First-principles data

Sn4As3 (#166), +3.6% [1-100] uniaxial strain by GGA-PBEsol (remark: doubtful) → density of states within about 0.2 eV of the Fermi level 0.373 states/eV per atom
ordered SrHf0.5Ti0.5O3 (#87) by GGA-PBEsol (remark: without LO-TO splitting) → highest zone-center phonon 817 cm-1
ordered ZnSe0.5Te0.5 (#160) by PET-OMAD-S (machine-learned potential) → volume 25.2 Å³/atom
Cs2AgSbCl6 (#123), P4/mmm atomic arrangement with 33% mixed pairs by PBEsol+D3 (remark: doubtful: it includes the strain energy of another functional's geometry) → energy relative to the Fm-3m order 63.05 meV/atom
MnCoS2 (#166), +1% [0001] uniaxial strain by GGA-PBEsol → mean transverse strain -0.306 %
NaBiO2 (#15), -0.75% [001] uniaxial strain by GGA-PBE → electron effective mass 0.42 m_e
ordered Sc0.4Ga0.4Al0.2N (#107) by SCAN → calculated smallest direct gap 0.776 eV
FeGeSi (#46), [001], [100] shear strain component = +3.6% by GGA-PBEsol → magnetic moment 0.36 μB/atom
In4Ga3As7 (#160), R3m atomic arrangement with 14% mixed pairs by GFN1-xTB (tight binding) → volume 25.7 Å³/atom
Cu3Co2Ni (#164) by r²SCAN → density of states within about 0.2 eV of the Fermi level 0.631 states/eV per atom, spin polarisation near the Fermi level -46.55 %, largest spin moment on one atom 1.919 μB
YLuSi2O7 (#5) by SevenNet-0 (machine-learned potential) → volume 13.1 Å³/atom
ZnSiN2 (R3m) by GGA-PBEsol → volume 10.5 Å³/atom